1. orthorhombic TaC [Immm]: DFT (r2SCAN) density of electronic states g(E) within roughly 0.4 eV on either side of the Fermi level 0.296 states/eV per atom
2. orthorhombic CoPd₂Ni [Pmm2], substitutional Fe on the Co site, 25% Fe-doped: DFT (r2SCAN) density of electronic states g(E) within roughly 0.4 eV on either side of the Fermi level 0.833 states/eV per atom, spin polarization near EF -67.47 %, cell spin magnetic moment 14.66 μ_B, maximum site-projected spin moment 3.317 μ_B